Calculated properties

adsorbate-free Ru (0001) facet, C atom (bonded to 2 H, C and S) of intact adsorbed BuSH, surface concentration Γ = 0.99 nm⁻² | PBEsol ΔSCF on r2SCAN+rVV10 geometries (remark: not checked against measurements; at best metastable, as a reacted form is lower) | core-level C 1s binding-energy shift (relative to C bonded to 2 H, C and S in gaseous BuSH, after adding the adsorbate-free surface's work function) -1.25 eV
α-cristobalite SiO<sub>2</sub>(101) slab with single (Q3) silanols at a coverage of 4.9 nm⁻², C atom (in C2H7HfO3Zn; bonded to 3 H and C) of the adsorbed product of the step Hf-O-H* + ZnEt2 → Hf-O-ZnEt* + C2H6 (earlier: HfCl4 binds at O-H and loses Cl as HCl, then H2O replaces the grafted group's Cl with OH, releasing HCl (three times)), surface concentration Γ = 0.61 nm⁻² | PBEsol ΔSCF on r2SCAN+rVV10 geometries (remark: not checked against measurements; the product may have lower forms) | core-level C 1s binding-energy shift (relative to C bonded to 3 H and C in gaseous ZnEt2) -0.33 eV
half-monolayer (2×1) phase of O in triply coordinated sites on Mo(110), C atom (bonded to 3 H and C) of intact adsorbed EtI, surface concentration Γ = 0.89 nm⁻² | r2SCAN ΔSCF on r2SCAN+rVV10 geometries (remark: not checked against measurements) | core-level C 1s binding-energy shift (relative to C bonded to 3 H and C in gaseous EtI, after adding the adsorbate-free surface's work function) -0.96 eV | initial-state part of the C 1s shift (relative to C bonded to 3 H and C in gaseous EtI, after adding the adsorbate-free surface's work function) 1.04 eV | final-state (screening) part of the C 1s shift (relative to C bonded to 3 H and C in gaseous EtI, after adding the adsorbate-free surface's work function) -2.00 eV
hydroxylated monoclinic HfO2(-111), with 2.3 terminal OH and 2.3 bridging OH per nm², C atom (bonded to 2 O and C) of intact adsorbed tBuCOOH, coverage 0.76 per nm² | r2SCAN ΔSCF on r2SCAN+rVV10 geometries (remark: not checked against measurements; at best metastable, as a reacted form is lower; less sure, as electrons probably drifted into a level that the hole pulls down) | core-level C 1s binding-energy shift (relative to C bonded to 2 O and C in gaseous tBuCOOH) -0.70 eV | final-state (screening) part of the C 1s shift (relative to C bonded to 2 O and C in gaseous tBuCOOH) -1.57 eV
alpha-Al2O3 in R-3c, C on Al's site next to Zn on Al's site, charge 0, atom: C with 3 O at 1.28 to 1.32 Å, part of the defect | HSE06 ΔSCF on r2SCAN geometries (remark: such values missed their lab check) | ΔE<sub>B</sub>(C 1s) relative to C_Al (q = +1) -0.49 eV
bare RuAl(110) surface, C atom (bonded to 3 H and C; one of 2 alike) of intact adsorbed tricarbonyl(2,3-dimethylbutadiene)ruthenium, surface concentration Γ = 1.00 nm⁻² | r2SCAN ΔSCF on r2SCAN+rVV10 geometries (remark: not checked against measurements; at best metastable, as a reacted form is lower; the hole is probably overscreened in this small cell; a charge-transfer final state, so the main line may lie higher) | core-level C 1s binding-energy shift (relative to C bonded to 3 H and C in gaseous Ru(dmbd)(CO)3, after adding the adsorbate-free surface's work function) -1.38 eV | final-state (screening) part of the C 1s shift (relative to C bonded to 3 H and C in gaseous Ru(dmbd)(CO)3, after adding the adsorbate-free surface's work function) -1.45 eV
bare Cu(111), C atom (bonded to 3 H and P; one of 3 alike) of intact adsorbed PMe3, coverage 1.14 per nm² | PBEsol ΔSCF on r2SCAN+rVV10 geometries (remark: not checked against measurements; the hole is probably overscreened in this small cell) | core-level C 1s binding-energy shift (relative to C bonded to 3 H and P in gaseous PMe3, after adding the adsorbate-free surface's work function) -0.56 eV
beta-Si<sub>3</sub>N<sub>4</sub> in P6<sub>3</sub>/m, hexagonal, C<sub>Si</sub>–P<sub>Si</sub> center, charge -3, atom: C with 2 N at 1.50 to 1.53 Å, 1 P at 1.79 Å and 1 Si at 1.90 Å, part of the defect | r2SCAN ΔSCF (remark: such values missed their lab check) | ΔE<sub>B</sub>(C 1s) relative to C_Si (q = 0) -6.21 eV | C 1s initial-state CLS vs. C_Si (q = 0) -6.07 eV | final-state screening term in ΔE<sub>B</sub>(C 1s) relative to C_Si(q = 0) -0.14 eV
amorphous InGaZnO4 with 6.9 OH per nm², C atom (bonded to 3 H and Al; C-Al 1.97 Å) of intact adsorbed AlMe3, coverage 0.86 per nm² | PBEsol ΔSCF on r2SCAN+rVV10 geometries (remark: not checked against measurements; one small patch, and a learned potential made the glass; the surface is metastable, as it has a lower form; at best metastable, as a reacted form is lower) | C 1s photoelectron binding-energy shift ΔE<sub>b</sub>, taking C bonded to 3 H and Al in gaseous (CH3)3Al as zero -1.81 eV
adsorbate-free Ir (111) facet, C atom (bonded to H and 2 C, and to Ir of the surface; C-C 1.48 to 1.52 Å, C-surface Ir 2.12 Å; one of 3 alike) of intact adsorbed CpH, surface concentration Γ = 0.98 nm⁻² | r2SCAN ΔSCF on r2SCAN+rVV10 geometries (remark: not checked against measurements) | core-level C 1s binding-energy shift (relative to C bonded to H and 2 C in gaseous CpH, 1.35 and 1.46 Å from its heavy neighbours, after adding the adsorbate-free surface's work function) -1.16 eV | initial-state part of the C 1s shift (relative to C bonded to H and 2 C in gaseous CpH, 1.35 and 1.46 Å from its heavy neighbours, after adding the adsorbate-free surface's work function) 1.96 eV | final-state (screening) part of the C 1s shift (relative to C bonded to H and 2 C in gaseous CpH, 1.35 and 1.46 Å from its heavy neighbours, after adding the adsorbate-free surface's work function) -3.12 eV
adsorbate-free W (110) facet, C atom (in C3H9Si; bonded to 3 H and Si, and to W of the surface; one of 2 alike) of the adsorbed product of the step SiMe3(NMe2) → SiMe3* + NMe2*, surface concentration Γ = 0.88 nm⁻² | PBEsol ΔSCF on r2SCAN+rVV10 geometries (remark: not checked against measurements; the product may have lower forms) | C 1s binding energy plus the adsorbate-free surface's work function, minus the 1s binding energy of C bonded to 3 H and one Si in gas-phase Me3SiNMe2 -0.83 eV
bare TiN(100) surface, C atom (bonded to H and 2 C, and to Ti of the surface) of intact adsorbed CoCp(CO)2, surface concentration Γ = 0.86 nm⁻² | RPBE ΔSCF on r2SCAN+rVV10 geometries (remark: not checked against measurements; partly dissociated, with a bond stretched by over 18%) | core-level C 1s binding-energy shift (relative to C bonded to H, 2 C and Co in gaseous CoCp(CO)2, after adding the adsorbate-free surface's work function) -4.18 eV
hydroxylated m-ZrO<sub>2</sub>(-111) at a bridging OH coverage of 4.5 nm⁻², C atom (in C4H10O3P; bonded to 2 H, C and P) of reacted BuPO3H2 (split into C4H10O3P (on Zr) and H (on O)), surface concentration Γ = 0.75 nm⁻² | r2SCAN ΔSCF on r2SCAN+rVV10 geometries (remark: not checked against measurements; other products may be lower) | core-level C 1s binding-energy shift (relative to C bonded to 2 H, C and P in gaseous BuPO3H2) -1.01 eV | initial-state part of the C 1s shift (relative to C bonded to 2 H, C and P in gaseous BuPO3H2) 0.01 eV | final-state (screening) part of the C 1s shift (relative to C bonded to 2 H, C and P in gaseous BuPO3H2) -1.02 eV
(2×1)-reconstructed Si<sub>0.5</sub>Ge<sub>0.5</sub>(100) with each dimer atom capped by a single H, C atom (in C2H6N; bonded to 3 H and N; one of 2 alike) of reacted Sn(NMe2)4 (split into C6H18N3Sn (on Ge) and C2H6N (on Si)), surface concentration Γ = 0.82 nm⁻² | PBEsol ΔSCF on r2SCAN+rVV10 geometries (remark: not checked against measurements; one random arrangement of the alloy; other products may be lower) | shift in C 1s binding energy from that of C bonded to 3 H and N in tetrakis(dimethylamido)tin(IV) vapour -1.24 eV
bare Si(100) p(2×2) surface with tilted dimers, C atom (in C4H10Al; bonded to 2 H, C and Al; one of 2 alike) of reacted AlEt3 (split into C4H10Al (on Si) and C2H5 (on Si)), surface concentration Γ = 0.85 nm⁻² | r2SCAN ΔSCF on r2SCAN+rVV10 geometries (remark: not checked against measurements; other products may be lower) | C 1s binding energy shift relative to C bonded to 2 H, C and Al in gas-phase triethylaluminum -1.24 eV | initial-state part of the C 1s shift (relative to C bonded to 2 H, C and Al in gaseous AlEt3) 0.40 eV | final-state (screening) part of the C 1s shift (relative to C bonded to 2 H, C and Al in gaseous AlEt3) -1.64 eV
SiO<sub>2</sub> on the basal planes of 4H-SiC, C atom (bonded to 1 H at 1.11 Å and 3 Si at 1.90 to 1.91 Å; bonded to the added H; 3.6 Å into the 4H-SiC from the interface at the Si face (0001) of 4H-SiC) at interstitial H (charge +1; 4.5 Å into the 4H-SiC from the interface at the Si face (0001) of 4H-SiC) in a stack | r2SCAN ΔSCF on HSE06 geometries (remark: atoms' shifts narrowly missed their lab check; one small model of the interface) | ΔE<sub>B</sub>(C 1s) relative to the same atom in the defect-free system 1.18 eV
adsorbate-free Rh (111) facet, C atom (bonded to 2 F, and to 2 Rh of the surface) of intact adsorbed CF2, surface concentration Γ = 1.01 nm⁻² | RPBE ΔSCF on r2SCAN+rVV10 geometries (remark: not checked against measurements) | C 1s chemical shift from carbon bonded to 2 F in the free CF<sub>2</sub> molecule, vacuum-referenced by adding the adsorbate-free surface's work function -5.98 eV
hydroxylated MgO(111), with 13.1 bridging OH per nm², C atom (bonded to 3 H and Al; one of 3 alike) of intact adsorbed AlMe3, coverage 1.09 per nm² | r2SCAN ΔSCF on r2SCAN+rVV10 geometries (remark: not checked against measurements) | C 1s photoelectron binding-energy shift ΔE<sub>b</sub>, taking C bonded to 3 H and Al in gaseous (CH3)3Al as zero -3.07 eV | initial-state C 1s binding-energy shift vs. C bound to 3 H and Al in gas-phase trimethylaluminum -2.17 eV | final-state (screening) part of the C 1s shift (relative to C bonded to 3 H and Al in gaseous AlMe3) -0.90 eV